Experiment gives TiO2 (phase not stated) a formation enthalpy of -944 kJ/mol, or -3.261 eV/atom (298 K). We ran PBEsol on TiO2 (No. 180) and found that its formation energy is -3.0 eV/atom.
We ran SevenNet-0 (machine-learned potential) on ordered Si0.5Ge0.5 (No. 119) and found that its formation energy is 0.3 eV/atom.
When a two-dimensional structure of NbSe2 is calculated with PBE, the formation energy is -0.9 eV/atom.
When ordered Cs0.5Li0.5Te (No. 194) is calculated with MACE-MPA-0 (machine-learned potential), the formation energy is -0.7 eV/atom.
When ZrSi5Ge6 (No. 25) is calculated with PET-OMAD-S (machine-learned potential), the formation energy is 0.1 eV/atom.
We ran PBE+U on Fe6Cd4O13 (No. 42) and found that its formation energy is -1.5 eV/atom.
We ran PET-OMAD-S (machine-learned potential) on ZnCdAsCl (No. 160) and found that its formation energy is -0.4 eV/atom.
When AgKH2O2 (No. 38) is calculated with PBE, the formation energy is -0.8 eV/atom.
We ran r2SCAN on Bi2RuAlO6 (P4/mmm) and found that its formation energy is -1.5 eV/atom.
We ran MACE-MPA-0 (machine-learned potential) on Pt4Na7Sb (R3) and found that its formation energy is -0.1 eV/atom.
We ran PET-OMat-S (machine-learned potential) on Mg4As2S (No. 187) and found that its formation energy is -0.7 eV/atom.
We ran PET-OMAD-S (machine-learned potential) on Nb3CN2 (No. 59) and found that its formation energy is -1.0 eV/atom.
We ran r2SCAN+D3(BJ) on Al3BN4 (P-43m) and found that its formation energy is -1.3 eV/atom.
When Cs6OI4 (No. 167) is calculated with PBEsol, the formation energy is -1.6 eV/atom.
When ordered Ta0.5Nb0.5N (No. 6) is calculated with PET-OMAD-S (machine-learned potential), the formation energy is -1.3 eV/atom.
We ran r2SCAN on Co2MgO4 (No. 227) (initial space group Fd-3m) and found that its formation energy is -1.8 eV/atom.
When Pb2SeTe (R3m) is calculated with PBE (remark: doubtful: it includes the strain energy of another functional's geometry), the formation energy is -0.3 eV/atom.
We ran PBE on Cr6PAs5 (No. 155) (remark: doubtful: it includes the strain energy of another functional's geometry) and found that its formation energy is -0.2 eV/atom.
When TaHfC2 (No. 166) is calculated with PW91, the formation energy is -0.9 eV/atom.
We ran PBEsol on MnInF4 (No. 215) (remark: not the ground state) and found that its formation energy is -2.0 eV/atom.
When HgZnAg2As2S6 (No. 1) is calculated with r2SCAN, the formation energy is -0.3 eV/atom.
We ran revPBE+D3(BJ) on Bi3Sr5 (No. 193) (remark: doubtful: it includes the strain energy of another functional's geometry) and found that its formation energy is -0.9 eV/atom.
We ran PBEsol on PtSi5C5Sn (No. 156) and found that its formation energy is 0.0 eV/atom.
When L10 CuNi is calculated with PW91, the formation energy is 0.1 eV/atom.
We ran SevenNet-0 (machine-learned potential) on Cr2WB3 (No. 63) and found that its formation energy is -0.6 eV/atom.
We ran revTPSS on Ga2InAs3 (No. 146) (remark: doubtful: it includes the strain energy of another functional's geometry) and found that its formation energy is -0.2 eV/atom.
We ran PBE on Pt3Cu5 (No. 187) and found that its formation energy is 0.1 eV/atom.
We ran PBEsol on a two-dimensional structure of CrPS4 and found that its formation energy is -0.5 eV/atom.
We ran PET-OMAD-S (machine-learned potential) on Bi3Ba5 (No. 193) and found that its formation energy is -0.9 eV/atom.
We ran PBEsol on NiCoFeSi6 (No. 44) and found that its formation energy is -0.5 eV/atom.
We ran PBE on La2BiAlO6 (P-6m2) and found that its formation energy is -2.7 eV/atom.
Measurements on TiN (Fm-3m) find a formation enthalpy of -336.2 kJ/mol (B1, 298 K). We ran LAK on rock-salt TiN (Fm-3m) and found that its formation energy is -1.8 eV/atom.